First-principles data

| formula | symmetry | case | theory | calculated VBM–CBM gap [eV] |
|---|---|---|---|---|
| PdNiSi2 | P21/m, #11 | (110) surface plane, 8.6 Å thin film | DFT-LDA | 0.0 |
| GeSi2 | C2/c, #15 | (001) surface plane, d_slab = 9.7 Å, hydrogen termination | HSE06@PBE | 1.4 |
| pyrite-type ZnSe2 | - | - | PBE0@PBE | 2.4 |
| ordered Al0.5Ga0.5As | Cm, #8 | (010) surface plane, 6.0 Å thin film | HSE06@PBE | 1.5 |